Computed values

PET-MAD-S 1.6 (machine-learned potential) run on monoclinic SnCaBa2SeS3 [Pm] (remark: doubtful: the cell and its end members may not have kept one structure) finished: enthalpy of mixing ΔH_mix from the P2/m end members Ba2CaSnSe4 and Ba2CaSnS4 = 5.678 meV per atom